DFT results

Task: estimate the r2SCAN meta-GGA result for an O atom (bonded to 3 In and 2 Zn; to 3 In and 1 Zn without the defect; 3.96 Å from the defect) at an O vacancy holding one H (charge -1; as H on metal; the missing O was bonded to 1 In, 2 Ga and 1 Zn; nearest metals Ga at 1.8 Å, In at 1.9 Å, Ga at 2.3 Å, Zn at 2.3 Å and Ga at 3.5 Å) in amorphous indium gallium zinc oxide with an atomic ratio of In:Ga:Zn = 3:2:1 (remark: not checked against measurements; a learned potential made the glass; metals trap two of the electrons, and in HSE06 such forms are almost never as stable as charge +1; without the cell's charged background, about 0.2 eV higher per unit of positive charge; with the core hole its sign may differ).
Answer: initial-state O 1s core-level binding energy shift relative to the O average in the defect-free film -0.27 eV and initial-state O 1s core-level shift (CLS) from the same atom's binding energy in the pristine structure 0.02 eV

Q: What does r²SCAN+rVV10 give for the band of the twist of CH2 bonded to Al and C (mixed with the rock of CH3 bonded to C; one mode per cell) at the reacting site after the step O-H* + AlEt3 → O-AlEt2* + C2H6 on hydroxyl-terminated monoclinic HfO₂(1̄11) with 2.3 terminal and 2.3 bridged OH per nm² (cell area 1.3 nm²) (remark: not checked against measurements; the product may have lower forms)?
A: The integrated IR absorption intensity per cell, polarised along the surface normal is 0.5 km/mol.

Task: estimate the DD-PBE0 on HSE06 geometries result for Al-site Hf in 2H-AlN (charge -1, spin 1, about Cs symmetry, nucleus: Al with 4 N at 1.81 to 1.90 Å, 3.24 Å from the atom with the most spin, mean of 2 alike) (remark: the ground state is unsure; the isotropic part lacks core polarization).
Answer: isotropic ²⁷Al HFCC 38.3 MHz and ²⁷Al anisotropic hyperfine constant b (A∥ = a + 2b) 1.64 MHz

Task: estimate the optB88-vdW//rev-vdW-DF2 result for the reaction Sc(Me-amd)3* → Sc(Me-amd)2* + Me-amd* on Al/Sc-terminated Al3Sc(111) precovered with 2.5 CH3CH(CH2)CH3 per nm² (2.03 nm² cell, Me-amd: N,N'-dimethylacetamidinate) (remark: the same calculation in rev-vdW-DF2 missed its lab check on clean surfaces' barriers).
Answer: energy barrier for the surface reaction from the adsorbed initial state 1.11 eV, saddle-point energy with respect to the gaseous reactant -1.18 eV and change in apparent activation energy relative to the clean surface, both measured from the gas phase 1.43 eV

Task: estimate the ωB97X-D3(BJ) result for the transition state for the gas-phase ligand-exchange reaction HfI₄ + SiH₂Cl₂ → HfHI₃ + SiHCl₂I (reaction path with spin multiplicity 1).
Answer: r_Hf–I (breaking bond) 2.86 Å, Mayer bond order (MBO) of the Hf–I bond being broken 0.63, r_Si–H (breaking bond) 1.58 Å, Mayer bond order (MBO) of the Si–H bond being broken 0.58, Hf-H distance (forming bond) 2.00 Å and Mayer bond order between the bond-forming Hf and H atoms 0.31

Q: What does HSE06 hybrid DFT give for interstitial C in a stack of monoclinic HfO₂(010) between TiN(001) electrodes with 7.5 extra O per nm² (d = 0.7 Å from the electrode's outermost plane, interface 1, 9.4×10¹³ cm^-2) (remark: one site in one model; not checked against measurements)?
A: The formation energy at the electrode's Fermi level (against graphite) is 1.56 eV.

Q: What does r²SCAN+rVV10 give for the band of the skeletal bend at CH bonded to two C and Ru (mixed with the skeletal bend at CH bonded to two C and two Ru; antisymmetric Ru-C stretch of CH bonded to two C and Ru; the 4th highest in wavenumber of 4 such; one mode per cell) at the reacting site after the step RuCp2 → C10H9Ru* + H* (RuCp2 dissociates at a C-H bond of a ring) on bare Ru(0001) (1.0 nm² cell) (remark: the product may have lower forms)?
A: The fraction of the band's vibrational character from the assigned motion is 34 %.

Task: estimate the harmonic transition-state theory on optB88-vdW//rev-vdW-DF2 result for surface decomposition of CHCHCHC* to CCHCHC* + H* on the Al termination of Ni₂Al₃(101̄1) (remark: the same calculation in rev-vdW-DF2 missed its lab check on barriers).
Answer: decadic logarithm of the forward rate coefficient in s⁻¹ at 200 °C -2.8, decadic logarithm of the forward rate coefficient in s⁻¹ at 300 °C 0.1, decadic logarithm of the forward rate coefficient in s⁻¹ at 400 °C 2.1 and log₁₀(k_−1/s⁻¹), reverse step, per site with θ = 1 for each reacting adsorbate, T = 300 °C 2.2

Q: What does HSE06 hybrid DFT give for an adatom of Ag on free-standing monolayer 1T-HfS2 (remark: depends on the cell's size; not checked against measurements)?
A: The formation enthalpy of the neutral defect with respect to fcc Ag is 1.45 eV.

Task: estimate the harmonic transition-state theory on RPBE//rev-vdW-DF2 result for the reaction CH3CH2CH2* → CH3CH2CH* + H* on Al/Cu-terminated θ-CuAl2(101).
Answer: decadic logarithm of the forward rate coefficient in s⁻¹ at 200 °C -0.9, decadic logarithm of the forward rate coefficient in s⁻¹ at 300 °C 1.5, decadic logarithm of the forward rate coefficient in s⁻¹ at 400 °C 3.2 and log₁₀(k_−1/s⁻¹), reverse step, per site with θ = 1 for each reacting adsorbate, T = 300 °C 6.9

Task: estimate the dielectric-dependent range-separated hybrid r²SCAN result for Bi on Mo's site in free-standing monolayer 2H-MoSe2 (remark: such values missed their lab check).
Answer: (+1/0) level relative to the valence band maximum 0.51 eV, (+1/0) level's depth below the conduction band minimum 1.93 eV, position of the +1/0 defect transition level relative to E_vac -5.48 eV, (0/-1) level relative to the valence band maximum 1.30 eV, (0/-1) level's depth below the conduction band minimum 1.14 eV and position of the 0/-1 defect transition level relative to E_vac -4.69 eV

Q: What does rev-vdW-DF2//r²SCAN+rVV10 give for the reaction Ga* + 3 F* + Ga(NMe2)3(g) → GaF2(NMe2)(g) + GaF(NMe2)2(g) at the added Ga atom (originally bonded to 6 F) on GaF3(01-12) with one added GaF3 unit (2.01 nm² cell) (remark: r2SCAN+rVV10 missed its lab check on which materials etch)?
A: The overall reaction energy per removed atom is 1.65 eV.

Task: estimate the r²SCAN+rVV10//rev-vdW-DF2 result for the reaction ZrCp2Cl* + AlH3Cl* → ZrHCp2Cl* + AlH2Cl* on Al-terminated D023-ZrAl3(110) (remark: the same calculation in rev-vdW-DF2 missed its lab check; the path may rise further; the barrier may be far too high, as the path may not begin at the reactant's lowest pose; only an estimate, as no saddle converged; further bonds break past the saddle).
Answer: activation energy relative to the separately adsorbed reactants 0.76 eV

Q: What does HSE06 (partly with r²SCAN force constants) + T-matrix and Boltzmann transport give for O-site Se in cubic In₂O₃ (1×10²⁰ cm⁻³ defects in the +4 charge state, Se displaced on relaxation into an interstitial–vacancy-like pair, without phonon–carrier scattering) (remark: the same calculation in r2SCAN missed its lab check on dopants that give free carriers)?
A: The ⟨τ_ph-def⁻¹⟩ at 0.5 THz (mass difference only) is 0.0044 ns⁻¹, the ⟨τ_ph-def⁻¹⟩ at 1 THz (mass difference only) is 0.072 ns⁻¹, the ⟨τ_ph-def⁻¹⟩ at 1.5 THz (mass difference only) is 0.39 ns⁻¹, the ⟨τ_ph-def⁻¹⟩ at 2 THz (mass difference only) is 1.4 ns⁻¹, the ⟨τ_ph-def⁻¹⟩ at 3 THz (mass difference only) is 6.1 ns⁻¹ and the ⟨τ_ph-def⁻¹⟩ at 4 THz (mass difference only) is 9.4 ns⁻¹.

Task: estimate the LDA + Kubo-Greenwood on PBEsol geometries result for antisite disorder in Al3 Ti1 [I4/mmm, no. 139] (D0_22 structure, long-range order parameter S = 0.00 (S = 1 fully ordered, S = 0 random), ferromagnetic initial moments, static lattice, direction-averaged, two-current model) (remark: not checked against measurements; spin mixing could raise it; a cell changed shape, which a film might not allow; relaxed without spin).
Answer: residual electrical resistivity 113 micro-ohm cm

Task: estimate the ωB97X-D3(BJ) result for Pt(CH₃)₂(cod) + SiH₂Cl₂ → Pt(SiHCl₂)(CH₃)(cod) + CH₄ (silylation, gas phase) (cod: 1,5-cyclooctadiene).
Answer: relative entropy ΔS of the singlet TS in step 2 of 2 at 298 K and 1 bar (separated reactants as zero) -188.1 J/(mol K) and zero-point energy contribution to the transition-state enthalpy relative to the separated reactants (singlet pathway, step 2 of 2) 5.8 kJ mol⁻¹

Q: What does r2SCAN meta-GGA give for vacancy-assisted La migration in N1 Nb2 [P3̄1m, no. 162] (on the Nb sublattice, in a pair with one Nb vacancy)?
A: The q_Bader(La) at the transition state is 1.14 e, the transition-state lanthanum magnetic moment is 0 μB, the relaxation volume ΔV_rel at the transition state is 9.2 Å^3, the d_min(La-N) at the TS is 2.39 Å and the d_min(La-Nb) at the TS is 2.98 Å.

Task: estimate the r2SCAN meta-GGA result for Ir on Ce's site in ceria (CeO2) [Fm-3m] (remark: this charge state isn't settled).
Answer: shortest Ir–O bond length, q = +7 1.86 Å, off-centre displacement of the Ir atom at charge +7 0.56 Å, shortest Ir–O bond length, q = +6 1.88 Å, off-centre displacement of the Ir atom at charge +6 0.54 Å, shortest Ir–O bond length, q = +4 1.97 Å and off-centre displacement of the Ir atom at charge +4 0.39 Å

Task: estimate the PBEsol (partly with r²SCAN force constants) + T-matrix and Boltzmann transport result for In-site Au in Ga1 In1 O4 Zn1 [R3m, no. 160] (modeled as ordered, q = +2 defects at 1E20/cm³, no phonon scattering by electrons or holes) (remark: the same calculation in r2SCAN missed its lab check on dopants that give free carriers; the defect's scattering is probably a little low; the change in the bonds probably reaches beyond the atoms calculated; the real, disordered material conducts heat much less well).
Answer: defect contribution to the mean phonon scattering rate at 0.5 THz 0.046 ns⁻¹, defect contribution to the mean phonon scattering rate at 1 THz 0.68 ns⁻¹ and defect contribution to the mean phonon scattering rate at 1.5 THz 3.6 ns⁻¹

Q: What does HSE06 on r²SCAN geometries give for an O atom (bonded to 2 Ga and 2 Zn; 2.84 Å from the defect) at an O vacancy holding two H (charge 0; as two H on metals; the missing O was bonded to 1 Ga and 2 Zn; nearest metals Ga at 1.8 Å, Zn at 2.0 Å, Zn at 2.1 Å, Zn at 2.8 Å and Zn at 3.7 Å) in a-GaZnO (Ga:Zn = 1:1) (remark: such values missed their lab check; a learned potential made the glass)?
A: The C_Q(¹⁷O) is 3.10 MHz.

Task: estimate the r²SCAN+rVV10 result for B3-type Al₀.₇₅Sc₀.₂₅N with cation-site occupancies of 8.33% Ca and 8.33% Hf (zero pressure, one Al₂₈Sc₁₂Hf₄Ca₄N₄₈ SQS).
Answer: mean Bader charge on Al atoms 2.48 e, mean Bader charge on Sc atoms 1.85 e, mean Bader charge on Ca atoms 1.42 e, mean Bader charge on Hf atoms 2.28 e and mean Bader charge on N atoms -2.22 e

Task: estimate the PBEsol ΔSCF on HSE06 geometries result for a Zr atom (bonded to 7 O at 2.06 to 2.28 Å; 3.3 Å from the defect's centre; 4.9 Å into the amorphous ZrO2 from the other interface) at interstitial H (charge +1; 5.1 Å into the amorphous ZrO2 from the interface) in a stack of a-ZrO₂ on a-Al₂O₃ (remark: atoms' shifts narrowly missed their lab check; one small model of the interface; includes a wider rearrangement of the stack).
Answer: E_B(Zr 3d, with defect) − E_B(Zr 3d, same atom without defect) 0.06 eV, initial-state Zr 3d binding energy shift relative to the same atom in the defect-free structure 0.07 eV and ΔE_B^final(Zr 3d), screening term only, vs. the same atom without the defect -0.01 eV

Task: estimate the PBEsol on HSE06 geometries result for Zr-site Ca in monoclinic ZrO₂ [P2₁/c, no. 14] (charge -1, spin 1/2, about C1 symmetry, nucleus: Zr with 7 O at 2.05 to 2.26 Å, 4.77 Å from the atom with the most spin) (remark: this charge is never the stable one).
Answer: ⁹¹Zr quadrupole coupling constant C_Q -25.8 MHz and spin density integrated over the atom's Voronoi cell 0.001 electrons

Task: estimate the optB86b-vdW on r²SCAN geometries result for vacancy-assisted Cr migration in Al3 Ru2 [I4/mmm, no. 139] (Al-site species + V_Al pair, chemical-potential range cut off by elemental precipitation or spontaneous vacancies, stability against other compounds not imposed) (remark: the same calculation in r2SCAN missed its lab check; an upper bound; diffusion in real samples may be far faster).
Answer: diffusion activation energy at the equilibrium vacancy concentration under Ru-rich conditions 2.43 eV and diffusion activation energy at the equilibrium vacancy concentration under Al-rich conditions 3.54 eV

Q: What does r2SCAN meta-GGA give for sigma-5 (310)[001] symmetric tilt grain boundary in fcc Ir with Ge impurity (A = 0.94 nm² per solute) (remark: not checked against measurements)?
A: The surface segregation energy from a substitutional site in bulk Ir, solute left at its as-cleaved site (negative if bound) is -1.47 eV.

Q: What does optB88-vdW on rev-vdW-DF2 geometries give for an ordered monolayer of the phosphonic acid C2H7O3P (R-PO(OH)2 → RPO3H* + ½ H2, R = ethyl) on clean NiAl(110) surface (Γ = 3.46 molecules nm⁻², 2/cell) (remark: not checked against measurements)?
A: The per-molecule reaction energy ΔE_r (from the uncoated surface and gaseous reactant, ΔE_r < 0 favorable) is -2.64 eV.

Q: What does LDA + Kubo-Greenwood on PBEsol geometries give for randomly placed Zn atoms on Si sites in NiSi [Pnma] (6.2 per 100 lattice sites, or 12% of the Si sites, atoms at rest, averaged over directions) (remark: a cell changed shape, which a film might not allow)?
A: The residual electrical resistivity is 20.4 micro-ohm cm and the specific residual resistivity of the defects ρ_0/c is 3.3 μΩ cm per % of sites.

Q: What does PBE0-D3(BJ)//ωB97X-D3(BJ) give for e + NbF₅(THF) → NbF₅⁻ + THF (dissociative attachment, gas phase) (thf: tetrahydrofuran) (remark: not checked against measurements)?
A: The thermodynamic threshold energy at 0 K is -0.73 eV.

Task: estimate the LAK on r²SCAN geometries result for an In atom (bonded to 5 O; 3.67 Å from the defect) at an O vacancy holding two H (charge +2; as one H on metal and a hydroxyl; the missing O was bonded to 4 In; nearest metals In at 2.2 Å, In at 2.2 Å, In at 2.2 Å, In at 2.7 Å and In at 3.8 Å) in a-InGaO (In:Ga = 3:1) (remark: such values missed their lab check, which had only other elements; a learned potential made the glass).
Answer: ¹¹⁵In quadrupolar coupling constant C_Q 228 MHz

Task: estimate the r2SCAN meta-GGA result for substitutional gallium on an nickel site in a-Ni₅₅W₄₅ (site average) (remark: not checked against measurements; a learned potential made the glass; some hops end in hardly any well; only 2 sites gave a value; sites were chosen for an easy hop of the host's atom).
Answer: hopping barrier to a neighbouring vacant Ni site 0.88 eV

Q: What does HSE06 hybrid DFT give for Ag in an interstitial position in β-Si₃N₄ [P6₃/m, no. 176] (charge -2, spin 1/2, about Cs symmetry, nucleus: Si with 4 N at 1.67 to 1.74 Å, 5.55 Å from the atom with the most spin) (remark: this charge is never the stable one; the isotropic part lacks core polarization)?
A: The ²⁹Si A-tensor principal component of least magnitude is -12.4 MHz, the ²⁹Si A-tensor principal component of second-largest magnitude is -12.5 MHz and the largest-magnitude principal component of A(²⁹Si) is -14.9 MHz.

Q: What does LAK on r²SCAN geometries give for a Zn atom (bonded to 3 O and 1 H; to 4 O without the defect; 1.73 Å from the defect) at an O vacancy holding one H (charge +1; as H on metal; the missing O was bonded to 2 In and 2 Zn; nearest metals Zn at 1.9 Å, Zn at 2.0 Å, In at 2.2 Å, In at 2.4 Å and Ga at 3.3 Å) in amorphous In-Ga-Zn oxide (In:Ga:Zn = 5:1:3) (remark: such values missed their lab check; a learned potential made the glass)?
A: The ⁶⁷Zn quadrupole coupling constant (C_Q) is 19.8 MHz.